| crystal | space group | system | functional | result |
|---|---|---|---|---|
| LaMnSi2 | #63 | -1% biaxial strain in the (100) plane | DFT-PBEsol | longest La–neighbour distance in the first coordination sphere 3.304 angstrom; relative change in the (100) interplanar spacing 0.891 % |
| La2Ti2O7 (lanthanum dititanate) | #36 | - | DFT-PBEsol | longest La–neighbour distance in the first coordination sphere 3.050 angstrom |
| La3NbO7 | #63 | +1% biaxial strain in the (001) plane | DFT-PBE | longest La–neighbour distance in the first coordination sphere 2.802 angstrom; relative change in the (001) interplanar spacing -0.614 % |